Simulation summary

Si on Zr's site in a stack of amorphous ZrO2 between TiN(001) electrodes with 5.2 more O per nm², 2.5 Å from the electrode's outer plane at interface 1, at a site bonded to 1 N + 6 O, 8.6×10¹³ per cm² by PBEsol (remark: one site in one model; includes a wider rearrangement of the stack; only its sign was checked against measurements) => ΔΦe, positive for increasing effective work function -0.02 eV